Task: estimate the r2SCAN+rVV10 result for the band of the antisymmetric Si-C stretch of CH3 bonded to Si (mixed with the rock of CH3 bonded to Si; 2 modes per cell) at the reacting site before the step O-SiMe3* + AlCl3 → O-AlCl2* + SiMe3Cl (earlier: SiMe3(NMe2) binds at O-H and loses NMe2 as HNMe2) on OH-terminated α-cristobalite SiO2(101) with 4.9 single Si-OH groups per nm² (cell covering 1.6 square nanometres).
Answer: average interatomic distance in the bonds that stretch 1.860 Å and Cartesian IFC between the bonded atoms in the bond direction 15.3 eV/Å²